DFT results

A neutral oxygen monovacancy (V_O) in Ruddlesden-Popper Sr3Hf2O7 [Cmc21] was studied in r2SCAN, where its change in total supercell magnetisation on introducing a vacancy equals 0.00 μB.
bixbyite Sc2O3 (NSP calculation) was studied in r²SCAN+U, where its ΔE_f equals -3.95 eV atom⁻¹. Measurements on Sc2O3 (cubic, Ia-3) find a formation enthalpy of -1909 kJ/mol.
The (10-14) surface of Th2GeTe [R-3m] was studied in PBEsol, where its surface formation energy equals 0.84 J/m².
Within r2SCAN, the (010) monoclinic Ga5Al3GeO14 surface [Cm] is found to have a surface formation energy of 1.87 J/m².